With HSE06, we obtain for N in an interstitial position neighboring N in an interstitial position in 4H-CSi (4H polytype, charge -1, spin 1/2, about C1 symmetry, nucleus: C with 4 Si at 1.82 to 1.94 Å, 2.36 Å from the atom with the most spin) (remark: this charge is never the stable one) a ¹³C Fermi contact term a of 48.4 MHz, a ¹³C anisotropic hyperfine parameter b (A∥ = a + 2b) of 6.19 MHz, a Voronoi atomic spin population ρ of 0.060 electrons, a net s-electron spin within the atom's projector augmented-wave sphere of 0.008 electrons and a p-orbital spin population in the atom's PAW sphere of 0.033 electrons.
With rev-vdW-DF2, we obtain for adsorbed SiCl2N(CH3)2 on the Si-terminated (011) facet of IrSi (axes chosen so that b < a < c) a net Bader charge of the adsorbate of 0.12 e, a work-function difference between the surface with and without the adsorbate, one adsorbate per 1.57 nm² of -0.48 eV and a maximum harmonic vibrational wavenumber of the adsorbate of 3035 cm-1.
Calculations on an In atom (neighbours O at 2.02, 2.03, 2.08 and 2.12 Å; nearest metal Zn at 3.18 Å; 5.23 Å from the defect) at an O vacancy (charge +1; the missing O was bonded to 2 In and 1 Ga; nearest metals Ga at 1.8 Å, In at 2.0 Å, In at 2.5 Å, Ga at 3.5 Å and In at 3.5 Å) in a-InGaZnO4 (cooling rate 270 K/ps) with LAK on r2SCAN geometries (remark: not checked against measurements; a learned potential made the glass; the isotropic part lacks core polarization; this form is never the stable one in HSE06) yield a ¹¹⁵In isotropic hyperfine coupling constant of 64.1 MHz, a ¹¹⁵In A-tensor principal value (smallest by absolute value) of 60.8 MHz, a principal ¹¹⁵In hyperfine coupling constant of intermediate magnitude of 61.1 MHz and a principal ¹¹⁵In hyperfine coupling constant of greatest magnitude of 70.5 MHz.
Calculations on an In atom (bonded to 5 O and 1 H; to 6 O without the defect; 2.24 Å from the defect) at an O vacancy holding two H (charge +2; as one H on metal and a hydroxyl; the missing O was bonded to 2 In and 2 Zn; nearest metals Zn at 1.9 Å, In at 2.2 Å, In at 2.2 Å, Zn at 2.6 Å and Zn at 3.5 Å) in a-InGaZnO (In:Ga:Zn = 2:1:1) with r2SCAN (remark: such values missed their lab check, which had only other elements; a learned potential made the glass; the sign means little, as η is near 1) yield a C_Q (e²qQ/h) of ¹¹⁵In of 138 MHz and an electric field gradient asymmetry parameter of 0.98.
With HSE06 ΔSCF, we obtain for an O atom (bonded to 3 Al at 1.76 to 1.84 Å; 2.2 Å from the defect's centre; 3.6 Å into the amorphous Al2O3 from the interface) at an O vacancy (charge 0; 5.1 Å into the amorphous Al2O3 from the interface) in a stack of amorphous Al2O3 film on amorphous InGaZn4O7 (remark: atoms' shifts narrowly missed their lab check; one small model of the interface) an O 1s binding energy shift with respect to the same atom without the defect of 0.19 eV.
With scalar-relativistic LDA, we obtain for an isolated pair of neutral Ag and Au atoms (lowest electronic state found, spin-unrestricted) (remark: unlike r2SCAN's) a net number of unpaired electrons at 1.2 Å of 0.00.
With binary-encounter-Bethe (BEB) theory on Hartree-Fock orbitals with an ωB97M-V threshold, we obtain for gaseous HfCl3(NH3) (name: amminetrichlorohafnium) (remark: not checked against measurements; Hartree-Fock's electronic state may differ from DFT's) a total electron-impact ionization cross section at the peak of 16.5 Å² and a peak position of the electron-impact ionization cross section of 70 eV.
Calculations on single Nb atom on freestanding 1H-TaS2 monolayer with an S divacancy formed by removing the top and bottom S atoms of one column with r2SCAN+rVV10 on rev-vdW-DF2 geometries (remark: this method missed its lab check; noisy, as this method makes the sheet falsely magnetic) yield a transition-state energy for penetration relative to the free atom of -3.56 eV and a ΔE_TS for passing through the sheet (ref. adatom on pristine sheet) of 2.38 eV.
With LAK ΔSCF on r2SCAN geometries, we obtain for an O atom (bonded to 2 Si at 1.60 to 1.63 Å with an angle of 148°; 4.4 Å into the amorphous SiO2 from the electrode's outer plane) in a stack of MIM capacitor with TiN(001) electrodes, amorphous HfO2 and amorphous SiO2 dielectrics and 1.7 added O per nm² (remark: atoms' shifts narrowly missed their lab check; one small model of the interface; the shift's zero is unsure by a few tenths of an eV; includes this model's interface dipole) a ΔE_B(O 1s) relative to the a-HfO2 average taken 3–5.5 Å from the metal electrode of 1.89 eV.
With r2SCAN, we obtain for interstitial N at the coincidence interface of Al3Sc(111) with N-terminated WC-type TaN(0001) (interfacial solute density of one atom per 0.87 nm², 1:4 surface cells in coincidence at 0°, TaN side strained by -1.6% and -1.6%) (remark: this method missed its lab check; an idealized interface, with no sites tried inside the TaN; the conductor would break within itself first; the fracture surfaces are metastable) a Rice-Wang ΔW_sep per solute, solute retained on the cleaved Al3Sc surface (< 0 embrittling) of -0.40 eV and a change in work of separation per unit area, solute on the Al3Sc fracture surface of -0.07 J m⁻².
Calculations on thermal ALD of molybdenum on Mo(110) with MoI4 as the precursor and 1,3-cyclohexadiene as the co-reactant (doses: 10 Pa for 2 s then 100 Pa for 10 s, with 5 s purges, chd: 1,3-cyclohexadiene) with a mean-field microkinetic model on RPBE//rev-vdW-DF2 (worse than guessing on published processes) (remark: this model missed its lab check; unlimited, CVD-like growth from an endless supply of gas) yield a net Mo growth per cycle at 200 °C of 0.67 atoms/nm², a net Mo growth per cycle at 300 °C of 67 atoms/nm² and a net Mo growth per cycle at 400 °C of 1600 atoms/nm².
With transition-state theory on optB88-vdW//r2SCAN+rVV10, we obtain for BCl3 adsorbed on Si(100) (2×1) reconstructed surface with every dimer atom capped by one Cl (lateral cell area 1.18 nm², under 10 Pa of gas) (remark: not checked against measurements) a log10 of the equilibrium fractional coverage by the intact molecule at 250 °C, ignoring reactions of -8.8.
Calculations on the reaction NbF5(g) + Si2H6(g) → Nb(SiH3)F4(g) + SiH3F(g) with transition-state theory with Eckart tunneling on ωB97M-V//ωB97X-D3(BJ) (remark: not checked against measurements; part of the path wasn't followed, so the barrier may be higher) yield a log10 of the fraction of collisions leading to reaction at 100 °C (high-pressure limit) of -19.3, a log10 of the fraction of collisions leading to reaction at 200 °C (high-pressure limit) of -16.3, a log10 of the fraction of collisions leading to reaction at 300 °C (high-pressure limit) of -14.4 and a log10 of the fraction of collisions leading to reaction at 400 °C (high-pressure limit) of -13.0.
With optB88-vdW//rev-vdW-DF2, we obtain for the reaction RuCl2(CO)3* + H* → RuCl(CO)3* + HCl* on Al-terminated RuAl(100) (remark: this method puts whole depositions too far uphill) a reaction energy relative to isolated adsorbed species, without coadsorbate interactions of 1.31 eV.
Calculations on the gas-phase electron-impact dissociative ionization (InBr3)2 + e⁻ → InBr3⁺ + InBr3 + 2e⁻ with r2SCAN-D4//ωB97X-D3(BJ) (remark: not checked against measurements) yield a reaction threshold energy from thermochemistry at 0 K of 11.17 eV.
Calculations on Cu on a lattice site in diamond-cubic Ge (space group Fd-3m) with r2SCAN with HSE06 band edges (remark: an unsure finite-size correction; spin-orbit coupling matters here, and is left out; less sure for a partly filled d or f shell; a charge may not be stable; this method missed its lab check) yield a (−2/−3) charge transition level above the VBM of 0.75 eV and a (−2/−3) charge transition level below the CBM of 0.01 eV.
Calculations on a pair of neutral Br and Sb atoms in vacuum (lowest-energy electronic solution found, vs. two non-interacting atoms) with scalar-relativistic PBE0 (remark: not checked against measurements) yield an interatomic potential energy U(r) at r = 0.7 Å of 890.4 eV, an interatomic potential energy U(r) at r = 0.8 Å of 542.6 eV, an interatomic potential energy U(r) at r = 0.9 Å of 333.8 eV, an interatomic potential energy U(r) at r = 1 Å of 211.6 eV, an interatomic potential energy U(r) at r = 1.1 Å of 138.4 eV and an interatomic potential energy U(r) at r = 1.2 Å of 92.30 eV.
With HSE06 on r2SCAN+rVV10 geometries, we obtain for polar orthorhombic (Pca21) HfO2 with Al on 12.5% of the cation sites and Ta on 12.5% of the cation sites (stress-free, one Hf24Al4Ta4O64 SQS, homogeneous ferroelectric reversal along the tetragonal-mediated path) (remark: the tetragonal structure is no minimum here, so the path may pass by others) a calculated E_g (at the transition state) of 5.51 eV.
With LC-ωPBE-D3(BJ)/SMD//B3LYP-D4, we obtain for HF2⁻-mediated Ge–Si bond scission in the SiGe model cluster GeH(OH)2-SiH3 in water (1 M etchant, +3 explicit H2O, direct reaction, no adduct formed) (remark: this method missed its lab check; the change with temperature is unreliable; ωB97M-V's barriers for Ge and SiGe are far above those from measured etch rates) a log10 k (Eyring, per bond, k in s⁻¹, 80 °C, 1 M etchant) of -12.7.
With r2SCAN+rVV10, we obtain for one Ga atom on free-standing pristine monolayer 1T-TiS2 (at the transition state for passing through) (remark: the spin state depends on the k-mesh) a Ga magnetic moment (Hirshfeld) of 0.00 μB and a net spin moment of 0 μB.
With r2SCAN, we obtain for Sn at the Zn position neighboring H in an interstitial position in wurtzite OZn (space group P63mc) (charge +1, Cs symmetry, atom: the defect's H, with 1 O as neighbours) a largest eigenvalue of the on-site force-constant matrix (all other atoms held fixed) of 44.2 eV/Å², an on-site IFC (intermediate axis, other atoms fixed) of 2.90 eV/Å², a self-force constant along the softest principal axis with the rest of the lattice frozen of 2.43 eV/Å² and an E_ZP(H) − E_ZP(D) in the harmonic approximation of 91 meV.
With RPBE//rev-vdW-DF2, we obtain for the reaction Al(N(CH3)2)2* → Al(N(CH3)2)* + N(CH3)2* on Al-terminated γ-TiAl(110) (remark: this method puts whole depositions too far uphill) a reaction energy relative to isolated adsorbed species, without coadsorbate interactions of 0.68 eV.
With optB88-vdW//r2SCAN+rVV10, we obtain for the reaction RuCp2 → C10H9Ru* + H* (by C-H scission, with the H going to the surface's N; RuCp2 = bis(cyclopentadienyl)ruthenium) at a full inhibitor layer of pyridine (bound by pyridine → C5H4N* + ½ H2; 4.5 per nm²), less one molecule per cell, on TiN (100), bare (simulation cell cross-section 1.78 nm²) (remark: not checked against measurements; a higher saddle may lie on the way; an unconfirmed saddle; other bonds change too; the inhibitors move aside, over an unknown barrier) a transition-state level, with the zero of energy at the separated reactants of 1.52 eV, an E_TS − E_IS, with the adsorbed state as initial state (IS) of 2.25 eV and a shift of the transition-state energy by the inhibitor, inhibited less uninhibited surface, each at its best site of 1.22 eV.
Calculations on an unsupported 2-cation-layer HfO2 (001) slab cleaved from the monoclinic P21/c phase (no adsorbates) with r2SCAN+rVV10 (remark: not checked against measurements; it may have no barrier to the lower form; only metastable) yield an average bond length of 2-fold coordinated O at the surface with the higher vacuum level of 2.03 Å, a mean atoms-in-molecules (AIM) charge per O atom bonded to 2 cations at the face whose vacuum level lies higher of -1.28 e, an average bond length of 3-fold coordinated O at the surface with the higher vacuum level of 2.03 Å, a mean atoms-in-molecules (AIM) charge per O atom bonded to 3 cations at the face whose vacuum level lies higher of -1.28 e, an average bond length of 4-fold coordinated O at the surface with the higher vacuum level of 2.19 Å and a mean atoms-in-molecules (AIM) charge per O atom bonded to 4 cations at the face whose vacuum level lies higher of -1.32 e.
With harmonic transition-state theory on rev-vdW-DF2, we obtain for O2* dissociation to 2 O* on Ir(111) pre-covered with 5.8 O atoms/nm² (cell cross-section 1.03 nm^2) (remark: this method missed its lab check on clean surfaces' barriers; any barrier to entering the layer is left out) a base-10 logarithm of the reaction probability per incident gas molecule at 300 °C, if not blocked by the layer of 0.0.
With PBE0-D3(BJ)//ωB97X-D3(BJ), we obtain for the gas-phase ion-pair formation e⁻ + WCp → W⁺ + Cp⁻ + e⁻ (remark: not checked against measurements; a ground state's spin is unsure; a structure keeps a stray imaginary mode) a reaction threshold energy from thermochemistry at 0 K of 9.40 eV.
With r2SCAN+rVV10, we obtain for AlCl3 adsorbed on bare hexagonal La2O3(0001) (coverage 0.83 per nm², intact) a net Bader charge of the adsorbate of 0.00 e and a vacuum level shift ΔE_vac due to adsorption of 0.96 eV.
With CCSD(T)//ωB97X-D3(BJ), we obtain for bond scission in a free B2(OH)4 molecule to form HOBB(OH)2 and OH (parent molecule: tetrahydroxydiboron) (remark: not checked against measurements) a BDE(0 K) of 6.33 eV.
Calculations on gaseous Bi(OMe)⁺ (doublet, cation of: methoxobismuth) with ωB97X-D3(BJ) yield a vibrational zero-point energy of 1.125 eV, a lowest harmonic frequency of 107 cm-1 and a highest harmonic frequency ω_max of 3183 cm-1.
Calculations on an O atom (neighbours Ga at 1.90 Å (which has 4 O), Zn at 2.02 Å (5 O), Zn at 2.07 Å (4 O), Zn at 2.10 Å (5 O); 3.96 Å from the defect) at an O vacancy (charge 0; the missing O was bonded to 1 In, 1 Ga and 1 Zn; nearest metals Ga at 1.4 Å, Zn at 1.5 Å, In at 2.8 Å, Ga at 3.3 Å and Zn at 3.5 Å) in a-InGaZnO (In:Ga:Zn = 1:1:4) with LAK on r2SCAN geometries (remark: such values missed their lab check; a learned potential made the glass) yield a ¹⁷O quadrupolar coupling constant C_Q of 2.00 MHz and an electric field gradient asymmetry parameter of 0.67.
Calculations on non-polar orthorhombic (Pbcn) HfO2 with Fe on 12.5% of the cation sites and compensating vacancies on 3.12% of the O sites (stress-free, one quasi-random Hf28Fe4O62 cell) with HSE06 on r2SCAN+rVV10 geometries (remark: not checked against measurements) yield a relative energy (polar Pca2_1 phase = 0) of -1.2 meV per formula unit.
Calculations on HfO2 (polar orthorhombic Pca2₁) doped with Eu on 6.25% of the cation sublattice and charge-balanced by vacancies on 1.56% of O sites (stress-free, Hf30Eu2O63 SQS supercell, one configuration) with r2SCAN (remark: not checked against measurements) yield an a-axis lattice parameter of 5.269 Å, a lattice constant b of 5.051 Å and a lattice constant c of 5.093 Å.